First-principles data

tetragonal Hf$_{8}$W (I4/mmm) by rev-vdW-DF2 → density of states within about 0.2 eV of the Fermi level 1.440 states/eV per atom
tetragonal Fe$_{2}$PtAl$_{3}$ (P4/mmm) by PBEsol+SOC → calculated band gap 0.00 eV
monoclinic V$_{2}$Se$_{3}$ (C2/m) by vdW-DF-C09 (remark: doubtful: the average over energy may be far from the value at the Fermi level itself, and can even change the other way) → density of states within about 0.2 eV of the Fermi level 0.419 states/eV per atom
tetragonal Ta$_{3}$Fe$_{2}$Cu (P4/mmm) by PBEsol → volume 14.2 Å³/atom
cubic PdTe (Fm$\bar{3}$m) by HSEsol → calculated band gap 0.00 eV [experiment: PdTe (NiAs type, P63/mmc): band gap = 0 eV (a metal, no gap)]
hexagonal ordered GaTe$_{0.5}$Se$_{0.5}$ (P$\bar{6}$m2) by BLYP+D3(BJ) (remark: doubtful: it relaxed to a cell whose proportions differ from the given one's by over 8%; without LO-TO splitting) → highest zone-center phonon 307 cm-1
orthorhombic TiNiSi$_{2}$ (Cmcm) by PBEsol → density of states within about 0.2 eV of the Fermi level 0.297 states/eV per atom, shear modulus (Hill average) 76.62 GPa, Young's modulus (Hill average) 198.1 GPa, Poisson's ratio (Hill average) 0.293, longitudinal speed of sound in a polycrystal 7.199 km/s, transverse speed of sound in a polycrystal 3.896 km/s
rhombohedral LaAlS$_{3}$ (R$\bar{3}$c) by MN15 (remark: doubtful: the cells may differ in a second way, such as a distortion that only some of them made, so their differences needn't come from the stated change) → calculated smallest direct gap 4.146 eV